DFT results

We ran RPBE at r2SCAN's lattice on a pair made of C incorporated on the As sublattice and an interstitial H atom ($\mathrm{C_{As}}$–$\mathrm{H_{i}}$) in cubic BAs (C3v-symmetric defect, net charge -1) (remark: further local modes may be missing) and found that its defect bond length d_H-B from a single-k-point calculation in the 64-site supercell is 1.232 Å and its C–B separation averaged over 3 neighbours of the defect's carbon atom (64-site supercell, single-k-point sampling) is 1.639 Å.

We ran PBEsol at r2SCAN's lattice on a pair made of a N-site vacancy and an interstitial H atom ($\mathrm{V_{N}}$–$\mathrm{H_{i}}$) in c-BN (almost C_3v-symmetric defect with charge +1) and found that its length of the defect's H-B bond is 1.243 Å.